Computed values

Crystal	System	Functional	Remark	Result
perovskite-structured BaZrO3 with 1 vacancy on the Zr sublattice and 2 on the O sublattice per 8 f.u.	cell relaxed to zero stress, most favorable configuration found, in space group Pm	r²SCAN+rVV10	not checked against measurements	ECoN(Zr) 5.6; maximum displacement of zirconium atoms from their ideal sites 0.17 Å; maximum displacement of oxygen atoms from their ideal sites 0.27 Å
non-polar orthorhombic (Pbcn) ZrO2 with Se on 6.25% of the anion sites	Zr32O60Se4 periodic cell, no epitaxial constraint, relaxed lattice	r²SCAN+rVV10	-	ECN of Zr 5.4; average bond length of Zr 2.107 Å; ECN of O 2.9; average bond length of O 2.108 Å; ECN of Se 3.9; average bond length of Se 2.656 Å